First-principles data

## BiSbSe3 [#71]
r2SCAN results
heat of formation: -0.1 eV/atom

## Ag5NiF8 [#166]
r2SCAN results
magnetization M: 0.2 μB/atom

## ordered In0.5Ga0.5S, 2D sheet, in the InGaSe2 lattice
PBE results
electron affinity: 5.1 eV

## KTaO3 (potassium tantalate) [#148]
LDA results
calculated energy gap: 4.5 eV
measured: KTaO3 (perovskite): band gap = 3.5 eV (indirect)

## MgCd2Mn3Te6 [#123], P = 3 GPa
PBEsol results
density of states within about 0.4 eV of the Fermi energy: 0.407 states/eV per atom
spin polarisation of the electronic states near the Fermi level: -12.65 %
maximum spin magnetic moment on a single atom: 4.014 μB

## WSTe [#6], under biaxial strain of -1% in the (001) plane
rev-vdW-DF2 results
elastic strain energy: 2.959 meV per atom
direction-averaged in-plane stress σ_ip (positive for tension): -2.114 GPa

## LaPd2In [P63/mmc], at 2 GPa
r2SCAN results
remark: doubtful: the average over energy may be far from the value at the Fermi level itself, and can even change the other way
density of states within about 0.2 eV of the Fermi energy: 0.505 states/eV per atom

## FePt2Mn [#47], -3% [010] uniaxial strain, lateral dimensions fixed
PBEsol results
remark: doubtful
elastic strain energy: 13.50 meV per atom